Within OFR2, RuNiCuAl2 (I4mm) is found to have a density of states within about 0.2 eV of the Fermi energy of 0.441 states/eV per atom.
TiCu2 (P6/mmm, hexagonal) was studied in r2SCAN, where its density of states within about 0.2 eV of the Fermi energy equals 0.652 states/eV per atom, its average electron speed at the Fermi level equals 4.335 10⁵ m/s, its ħω_p (directional average) equals 5.203 eV, its in-plane Drude plasma frequency equals 4.626 eV, its free-carrier plasma energy in the c direction equals 6.197 eV and its direction-averaged resistivity scaling figure of merit (ρ_0λ) equals 8.690 10⁻¹⁶ Ω m².
Within HSE06, Sr2RuGaN (P4/mmm, tetragonal) is found to have a density of states within about 0.2 eV of the Fermi energy of 0.342 states/eV per atom.
NbIr3 (Pm-3m) (+3% uniaxial strain along [110]) was studied in r2SCAN, where its density of states within about 0.2 eV of the Fermi energy equals 0.365 states/eV per atom, its average electron speed at the Fermi level equals 6.370 10⁵ m/s, its energy relative to the unstrained structure equals 21.35 meV/atom and its σ_uniaxial (tensile > 0) equals 14.70 GPa.
Within r2SCAN, Ti3Cd (P63/mmc) is found to have a density of states within about 0.2 eV of the Fermi energy of 1.501 states/eV per atom.
PdPtH6 (R-3) (+1.6% biaxial strain in the (10-10) plane) was studied in r2SCAN+SOC, where its density of states within about 0.2 eV of the Fermi energy equals 0.127 states/eV per atom, its energy relative to the unstrained structure equals 1.021 meV/atom and its mean in-plane stress (negative in compression) equals 1.247 GPa.
Within optB86b-vdW, CdCuAg4 (C2/m, monoclinic) is found to have a density of states within about 0.2 eV of the Fermi energy of 0.274 states/eV per atom.
BaLaCuO4 (I4mm, tetragonal) (biaxially strained by +3% in the (001) plane) was studied in PBEsol, where its density of states within about 0.2 eV of the Fermi energy equals 0.230 states/eV per atom, its energy relative to the unstrained structure equals 12.96 meV/atom and its mean in-plane stress (negative in compression) equals 5.036 GPa.
PtAlSi (F-43m) (on the lattice of PtGaSi) was studied in vdW-DF-cx, where its density of states within about 0.2 eV of the Fermi energy equals 0.356 states/eV per atom and its average electron speed at the Fermi level equals 8.865 10⁵ m/s.
CaAuAs (P-6m2, hexagonal) (under uniaxial strain of +4.5% in the [1-100] direction) was studied in PBEsol, where its density of states within about 0.2 eV of the Fermi energy equals 0.285 states/eV per atom, its average electron speed at the Fermi level equals 4.619 10⁵ m/s, its energy relative to the unstrained structure equals 11.75 meV/atom and its σ_uniaxial (tensile > 0) equals 3.662 GPa.
Within r2SCAN, BaLa2Ga3 (P4/mmm, tetragonal) is found to have a density of states within about 0.2 eV of the Fermi energy of 0.644 states/eV per atom.
CsZn2 (Imma) was studied in LDA, where its density of states within about 0.2 eV of the Fermi energy equals 0.581 states/eV per atom.